Computed values

crystal  case  functional  remark  result
clean (100) surface of tungsten  one impact of a neutral 8 eV He atom, θ = 0° from the surface normal, impact parameter b = 1.45 Å (W, top layer) and 1.35 Å (W, depth 1.5 Å), T_slab = 0 K, depth = 0 at the topmost host atom, negative above  r²SCAN molecular dynamics  one trajectory, not a mean  kinetic energy of the slab (at 18.9 fs) 0.06 eV; kinetic energy of the slab (at 24.3 fs) 0.15 eV; kinetic energy of the slab (at 56.8 fs) 1.42 eV; kinetic energy of the slab (at 87.4 fs) 1.04 eV; kinetic energy of the slab (at 102.3 fs) 0.69 eV; kinetic energy of the slab (at 111.4 fs) 0.77 eV
Si3N4 (amorphous, rearranged, with NH2 and NH)  one impact of a neutral 15 eV Ar atom, incident along the normal, aimed at a point 0.1 Å from the highest Si atom, on a line that passes 0.60 Å from H 0.7 Å above the top and 0.66 Å from N at the top, slab at 0 K, depths below the host's highest atom, negative above it  r²SCAN molecular dynamics  the total energy wasn't well conserved; one trajectory, not a mean; a learned potential made the glass  kinetic energy of the slab (at 228.3 fs) 4.92 eV
clean (111) surface of platinum  one impact of a neutral 6.8 eV Xe atom, incident axis tilted 30° from the surface normal, two top-layer Pt atoms 2.00 and 1.15 Å off axis, slab T = 0 K, depth from the top host atom (+ below, − above)  r²SCAN molecular dynamics  one trajectory, not a mean  kinetic energy of the slab (at 160.7 fs) 1.80 eV; kinetic energy of the slab (at 190.7 fs) 1.56 eV; kinetic energy of the slab (at 220.7 fs) 1.15 eV; kinetic energy of the slab (at 280.7 fs) 1.27 eV; kinetic energy of the slab (at 310.7 fs) 1.58 eV; kinetic energy of the slab (at 352.7 fs) 1.94 eV
Si(100)-(2×1) with Cl-saturated dimers (1 Cl on each dimer Si)  one impact of a neutral 15 eV Ar atom, incident along the normal, aimed at a point 0.1 Å from the middle of the widest gap between the top atoms, on a line that passes 1.90 Å from Si 1.2 Å below the top and 0.15 Å from Si 2.5 Å below the top, slab at 0 K, depths below the host's highest atom, negative above it  r²SCAN molecular dynamics  the total energy wasn't well conserved; one trajectory, not a mean  kinetic energy of the slab (at 48.4 fs) 0.50 eV; kinetic energy of the slab (at 56.6 fs) 0.58 eV; kinetic energy of the slab (at 71.4 fs) 2.59 eV; kinetic energy of the slab (at 146.4 fs) 2.80 eV; kinetic energy of the slab (at 314.4 fs) 2.22 eV; kinetic energy of the slab (at 434.4 fs) 2.10 eV